Within r2SCAN+rVV10 on rescaled PBEsol geometries, cleavage along a (0001) plane doped with Ag at Co sites in Co in P63/mmc, #194 (4.78 Ag per nm² or 1 per 4 primitive cells of the plane, neutral cell, cut between atomic planes 1.98 Å apart) (remark: not checked against measurements) is found to have a change in rigid work of separation per Ag atom relative to the pure crystal of -0.80 eV, a maximum traction under rigid separation (estimated at the PBEsol peak-traction opening) of 32.0 GPa and a relative change in maximum cleavage stress compared with the pristine crystal, estimated at the PBEsol peak-stress separation of -13.0 %.